Computed values

According to optB88-vdW, hafnium chloronitride (HfNCl) (space group Pmmn, orthorhombic) has a V/N of 19 Å^3/atom.